* α-thorium dicarbide (C2/c, no. 15): r²SCAN+rVV10 E_form -0.40 eV/atom; vs lab value: formation enthalpy -117.2 kJ/mol (monoclinic, 298 K)